{"formula": "triclinic NiBe16Si16As32", "sg": "P1", "case": "temperature: 1000, phases: crystal", "xc": "r2SCAN", "volume of the crystal at 1000 K from ab initio molecular dynamics [Å³ per atom]": 19.21}
{"formula": "tetragonal Sc3HfCu8", "sg": "P4/mmm", "case": "temperature: 1000, phases: crystal", "xc": "r2SCAN", "volume of the crystal at 1000 K from ab initio molecular dynamics [Å³ per atom]": 15.50}